Calculated properties

Ag₃Br₄Cu in P-43m was studied in GFN1-xTB (tight binding), where its V/N equals 29.6 Å³ per atom.